r²SCAN+rVV10 gives MoOCl4 adsorbed on fluorine-functionalized amorphous SiO₂ at a coverage of 4.1 F/nm² (1.45 nm² surface unit cell) (remark: one patch of a glass that a learned potential made; the slab has a lower form) a shortest distance from the molecule's Mo to the surface's O of 3.42 Å and a sum of the Bader net atomic charges over the adsorbed molecule of 0.03 e.
transition-state theory on HSE06-D3(BJ)//r²SCAN+rVV10 predicts that the reaction O-[C3H9Si]* + Ru(EtCp)2 → O-Ru(EtCp)* + [C3H9Si]EtCp (Ru(EtCp)2 = bis(ethylcyclopentadienyl)ruthenium) at a full inhibitor layer of (dimethylamino)trimethylsilane (bound by SiMe3(NMe2) + H* → SiC3H9* + C2H7N; 3.1 per nm²), less one molecule per cell, on hydroxylated monoclinic HfO₂(-111) surface with 2.3 terminal and 2.3 bridging OH groups per nm² (10 Pa gas pressure, 1.31 nm² cell) (remark: not checked against measurements; from a constrained structure, not a true saddle; the final products' energy is unknown; the reference layer relaxed to a lower form; with estimated vibrations) has a log10 of the net turnover frequency in s⁻¹ at 150 °C, neglecting competing reactions of -48.4, a log10 of the net turnover frequency in s⁻¹ at 250 °C, neglecting competing reactions of -39.4 and a log10 of the net turnover frequency in s⁻¹ at 350 °C, neglecting competing reactions of -33.2.
transition-state theory on r²SCAN+rVV10 predicts that the reaction [C6H6N]* + AlHMe2 → Me* + [C6H6N]AlHMe* (AlHMe2 = hydridodimethylaluminium) at a full inhibitor layer of aniline (bound by aniline → C6H6N* + ½ H2; 4.5 per nm²), less one molecule per cell, on bare (100) face of TiN (10 Pa gas pressure, 1.78 nm² cell) (remark: not checked against measurements; a lower path may exist; from a constrained structure, not a true saddle; its electronic state is in doubt; the top may be a constrained point on the way into the layer; the top of the way in, as none of the reaction's own was located; with estimated vibrations) has an Arrhenius activation energy referenced to the adsorbed state at 250 °C of 1.87 eV, a lg(A/s⁻¹) for the forward reaction of the adsorbed reactant, T = 250 °C of 16.1, a log10[k(250 °C)/s⁻¹] for the adsorbed precursor state reacting of -1.9 and a log10(forward TOF / s⁻¹) at 250 °C, without the back reaction of -1.9.
transition-state theory on optB88-vdW//r²SCAN+rVV10 gives Mo(CO)6 adsorbed on Cu(100) bearing 0.5 ML of fourfold-hollow Cl in a centred (2×2) arrangement (1.01 nm² surface unit cell) (remark: not checked against measurements) a log10 of the molecular desorption rate constant in s⁻¹ at 150 °C of 11.9 and a log10 of the molecular desorption rate constant in s⁻¹ at 250 °C of 12.8.